{"compound": "*Si2H6 → *SiH3SiH2 + *H over Mo(111)", "method": "optB88-vdW//rev-vdW-DF2", "remark": "the same calculation in rev-vdW-DF2 missed its lab check; it probably has a faster way to split", "forward activation barrier from the adsorbed reactant [eV]": 0.04, "saddle-point energy with respect to the gaseous reactant [eV]": -1.84}
{"compound": "decomposition of chemisorbed or physisorbed CH3CH2C to surface-bound CH3CHC and H on Ni/Si-terminated NiSi(111)", "method": "optB88-vdW//rev-vdW-DF2", "remark": "the same calculation in rev-vdW-DF2 missed its lab check", "forward activation barrier from the adsorbed reactant [eV]": 0.76}
{"compound": "dissociation of adsorbed CH2N into CH2* and N* on Si-terminated Mo3Si(110)", "method": "r²SCAN+rVV10//rev-vdW-DF2", "remark": "the same calculation in rev-vdW-DF2 missed its lab check", "forward activation barrier from the adsorbed reactant [eV]": 1.51}
{"compound": "reaction BN(C(CH3)(NCH(CH3)2))(CH(CH3)2)* → iPr-amd* + B* on Cu(111)", "system": "iPr-amd: N,N'-diisopropylacetamidinate", "method": "RPBE//rev-vdW-DF2", "forward activation barrier from the adsorbed reactant [eV]": 2.48}
{"compound": "the reaction CH3CC* → CH3C* + C* on Ru(0001)", "method": "optB88-vdW//rev-vdW-DF2", "remark": "the same calculation in rev-vdW-DF2 missed its lab check", "forward activation barrier from the adsorbed reactant [eV]": 0.95}
{"compound": "C–H bond cleavage in adsorbed 1,3-cyclohexadiene to give cyclo[CH2CHCHCHCHCH]* and H* on Ir(211)", "system": "chd: 1,3-cyclohexadiene", "method": "optB88-vdW//rev-vdW-DF2", "remark": "the same calculation in rev-vdW-DF2 missed its lab check", "forward activation barrier from the adsorbed reactant [eV]": 0.62, "saddle-point energy with respect to the gaseous reactant [eV]": -2.69}
{"compound": "reaction SiH2SiH2* → 2 SiH2* on Si-terminated tetragonal MoSi2(112)", "method": "RPBE//rev-vdW-DF2", "forward activation barrier from the adsorbed reactant [eV]": 1.15}
{"compound": "the reaction Al(CH2CHCH2)(N(CH3)2)* → Al(N(CH3)2)* + CH2CHCH2* on Al/Rh-terminated RhAl(110)", "method": "r²SCAN+rVV10//rev-vdW-DF2", "remark": "the same calculation in rev-vdW-DF2 missed its lab check", "forward activation barrier from the adsorbed reactant [eV]": 0.67}
{"compound": "dissociation of adsorbed Si2Cl6 into 2 adsorbed SiCl3 on the Si-terminated TaSi2(10-12) surface", "method": "optB88-vdW//rev-vdW-DF2", "remark": "the same calculation in rev-vdW-DF2 missed its lab check; a lower path, on which other bonds change too, may exist; DFT didn't follow the whole path", "forward activation barrier from the adsorbed reactant [eV]": 0.66, "saddle-point energy with respect to the gaseous reactant [eV]": -0.01}
{"compound": "surface reaction SiHOC(CF3)(CHC(CF3)(O))(ads) → hfac(ads) + SiH(ads) on Rh(111)", "system": "hfac: hexafluoroacetylacetonate", "method": "RPBE//rev-vdW-DF2", "forward activation barrier from the adsorbed reactant [eV]": 0.59}
{"compound": "the reaction RuCl(CO)2* → Ru(CO)2* + Cl* on Al-terminated RuAl(100)", "method": "optB88-vdW//rev-vdW-DF2", "remark": "the same calculation in rev-vdW-DF2 missed its lab check", "forward activation barrier from the adsorbed reactant [eV]": 0.19}
{"compound": "CH2C(CH2)NCCH2* dissociation into CH2C(CH2)N* and CH2C* on the Al-terminated θ-CuAl2(001) surface", "method": "r²SCAN+rVV10//rev-vdW-DF2", "remark": "the same calculation in rev-vdW-DF2 missed its lab check; the surface itself rearranges", "forward activation barrier from the adsorbed reactant [eV]": 1.37}